Computed values

| Crystal | Symmetry | System | Functional | Remark | Result |
|---|---|---|---|---|---|
| (110) Ag2InBS4 surface | I-4 | S termination above AgIn, from the bulk band edges | HSE06 | - | CBM depth below vacuum 4.09 eV |
| InAsS3 | Pnma | In_As defect, at the chemical potential limit most favorable to the defect | r2SCAN+rVV10 with HSE06 band edges | further charges may be stable | defect formation energy at the valence band maximum (q = 0) 0.37 eV; defect formation energy at the valence band maximum (q = -2) 4.50 eV |
| hafnium silicate (HfSiO4) | I41/amd | (Si_Hf–F_O) defect complex | HSE06 | the host may rearrange around Si_Hf(+2) | binding energy of the complex for Fermi level at the valence band maximum (> 0 is attractive) 0.39 eV |
| FeAl0.5Si0.5 | Pm-3m | random solid solution | r²SCAN | - | atomic volume 10.8 Å3/atom |
| In2Te2Se | Cc | V_Te defect, 4a (0.15, 0.28, 0.9) | r2SCAN+rVV10 with HSE06 band edges | further charges may be stable | (2+/0) thermodynamic transition level above the valence band edge 0.34 eV; (2+/0) thermodynamic transition level below the conduction band edge 1.35 eV; (0/-) thermodynamic transition level above the valence band edge 1.14 eV; (0/-) thermodynamic transition level below the conduction band edge 0.54 eV; (-/2-) thermodynamic transition level above the valence band edge 1.16 eV; (-/2-) thermodynamic transition level below the conduction band edge 0.52 eV |
| Nd(IO3)3 | P21/c | Mg on Nd's site | r2SCAN with HSE06 band edges | further charges may be stable; 4f levels left out | (2+/+) thermodynamic transition level above the valence band edge 1.02 eV; (2+/+) thermodynamic transition level below the conduction band edge 3.89 eV; (+/-) thermodynamic transition level above the valence band edge 1.19 eV; (+/-) thermodynamic transition level below the conduction band edge 3.72 eV |
| Ge3O4 | P42/mbc | N on O's site, site 8h at 0.1 0.62 0, in the growth that favours it most | r2SCAN with HSE06 band edges | further charges may be stable | defect formation energy at the valence band maximum (q = 0) 1.49 eV; defect formation energy at the valence band maximum (q = -1) 2.37 eV |
| ordered ZnSe0.5S0.5 | R3m | V_S defect | r2SCAN with HSE06 band edges | further charges may be stable | (2+/0) thermodynamic transition level above the valence band edge 1.29 eV; (2+/0) thermodynamic transition level below the conduction band edge 1.33 eV; (0/2-) thermodynamic transition level above the valence band edge 2.29 eV; (0/2-) thermodynamic transition level below the conduction band edge 0.33 eV |
| Ba3Te2O9 | P63/mmc | H_i defect | r2SCAN with HSE06 band edges | - | (+/-) thermodynamic transition level above the valence band edge 3.25 eV; (+/-) thermodynamic transition level below the conduction band edge 1.24 eV |
| wurtzite aluminum arsenide | - | O_As defect, at the chemical potential limit most favorable to the defect | r2SCAN with HSE06 band edges | - | defect formation energy at the valence band maximum (q = +1) 1.70 eV; defect formation energy at the valence band maximum (q = 0) 3.01 eV; defect formation energy at the valence band maximum (q = -1) 4.42 eV; defect formation energy at the valence band maximum (q = -2) 7.02 eV; defect formation energy at the valence band maximum (q = -3) 9.81 eV |
| La3In4Ge | I4/mcm | gallium dissolved at low concentration | r²SCAN | it replaces Ge; with a chemical potential of -0.89 eV for the replaced atom | solution energy relative to the elemental solute -0.56 eV |
| (001) YAu2Si2 surface | I4/mmm | half a layer of Au termination above Si | r²SCAN | - | isotropic surface stress f (tensile positive) 0.7 N/m |